DFT results

- GaN, Fe–Mg complex (Fe_Ga–Mg_Ga), charge -1, spin 5/2, about Cs symmetry, nucleus: Ga with 4 N at 1.94 to 1.95 Å, 3.19 Å from the atom with the most spin, mean of 2 alike: HSE06 hybrid DFT (remark: the isotropic part lacks core polarization) ⁶⁹Ga principal hyperfine coupling constant (smallest in magnitude) 5.16 MHz, intermediate-magnitude principal value of the ⁶⁹Ga hyperfine tensor 5.94 MHz, principal value of A(⁶⁹Ga) with the greatest magnitude 8.25 MHz